Crystal; Functional; Remark; 0 K thermochemical threshold energy [eV]
the gas-phase dissociative electron attachment e⁻ + SiMe(NH2)3 → SiMe(NH2)2 + NH2⁻; PBE0-D3(BJ)//ωB97X-D3(BJ); not checked against measurements; 4.02
dissociative (e,2e) reaction of gas-phase MnH(CO)2 leading to neutral Mn(CO)2 and the H⁺ ion; PBE0-D3(BJ)//ωB97X-D3(BJ); "not checked against measurements; a ground state's spin is unsure"; 15.91